Simulation summary

crystal  space group  system  theory  remark  surface energy [J/m²]
InGaAlSb₃  P3m1  (112̄0) face, d_slab = 4.4 Å  SCAN  doubtful: it includes the strain energy of another functional's geometry  0.46
ordered InP₀.₅Sb₀.₅  P3m1  (112̄0) face, d_slab = 13.3 Å  PET-OMat-S (machine-learned potential)  -  0.29